First-principles data

F-adsorbed W(110) (θ = 14.2 F/nm², initially adsorbate-free surface), 0.85 nm² surface cell by rev-vdW-DF2//r²SCAN+rVV10 (remark: r2SCAN+rVV10 missed its lab check on level shifts) → φ 5.60 eV, work function change relative to the unmodified surface 0.60 eV
wz-Al0.75Sc0.25N with a cation-site La concentration of 8.33%, (0001)-oriented film at -3% epitaxial strain, biaxial, one Al32Sc12La4N48 special quasirandom structure, uniform switching through the hexagonal layered (h-BN-type) phase by r²SCAN+rVV10 → average anion displacement relative to the cations 1.271 Å, path-averaged effective charge of an anion -2.89 e
monoclinic HfO2 (space group P21/c), Si on Hf's site next to interstitial H, charge -1, C1 symmetry, local vibrational mode: the 6th highest of 6, mainly a stretch of O-Si by r2SCAN (remark: its lab check passed, but had no case like this; may lie within the host's longitudinal optical band) → wave number within the harmonic approximation 852 cm^-1, harmonic frequency with the defect's ²⁸Si replaced by ³⁰Si 844 cm^-1
GaAs (space group F-43m), recoiling As atom, single 22.6 eV recoil along [-0.2 -1 -0.57] in a 144-atom cell at 0 K, 4-fold Ga coordination, launched 29° from the vector to a bonded neighbour, initial line of flight passing 1.2 Å from the Ga atom 2.1 Å ahead by r²SCAN molecular dynamics → ΔE_pot at 679.65 fs (relative to the pristine crystal) 11.26 eV, ΔE_pot at 1012.28 fs (relative to the pristine crystal) 9.19 eV
polar orthorhombic (Pca21) ZrO2 with Y on 6.25% of the cation sites and compensating vacancies on 1.56% of the O sites, (001) film at -1% biaxial strain, one quasi-random Zr30Y2O63 cell, uniform polarization reversal through the tetragonal structure by HSE06 on r²SCAN+rVV10 geometries → computed band gap Eg (at the transition state) 5.2 eV
low-density amorphous InGaZnO4 (4.75 g/cm³), In atom (with a share of the trapped electrons; neighbours O at 2.16, 2.19 and 2.30 Å; nearest metal In at 2.90 Å; 3.25 Å from the defect) at an O vacancy holding one H (charge -1; as H on metal; the missing O was bonded to 2 In and 1 Ga; nearest metals Ga at 1.8 Å, In at 2.2 Å, Zn at 2.7 Å, Ga at 3.0 Å and In at 3.2 Å) by r2SCAN (remark: a learned potential made the glass; it may ionize in a larger cell; metals trap two of the electrons, and in HSE06 such forms are almost never as stable as charge +1) → s-electron gain inside the atomic sphere vs. the same atom with no defect 0.24
Si–Ge bond cleavage in SiH(GeH3)(SiH3)-GeH3 (a cluster model of SiGe) by F⁻ in aqueous solution, 3 extra explicit H2O, [etchant] = 1 M, associative pathway by PBE0-D3(BJ)/SMD//B3LYP-D4 (remark: this method missed its lab check; ωB97M-V's barriers for Ge and SiGe are far above those from measured etch rates) → largest free energy barrier at 25 °C measured from the reactants or any preceding minimum 104.7 kJ mol⁻¹, log10 of the Eyring rate constant per bond (s⁻¹) at 25 °C and 1 M etchant -5.5
hydroxylated alpha-phase Al2O3 (0001) with 15.3 × 10¹⁴ bridging OH groups per cm², surface O atom (bonded to H and 2 Al, and to Zr of the adsorbate; level with the adsorbate-free surface's top heavy atom) beside the adsorbed product of the step O-H* + O-Zr(NMe2)3* → (O)2Zr(NMe2)2* + HNMe2 (earlier: Zr(NMe2)4 binds at O-H and loses NMe2 as HNMe2), adsorbed at a surface density of 0.73 × 10¹⁴ per cm² by r²SCAN on r²SCAN+rVV10 geometries (remark: the product may have lower forms) → ground-state QTAIM charge of O -1.49 e, net Bader charge of the core-ionized oxygen atom, core-hole charge included -0.93 e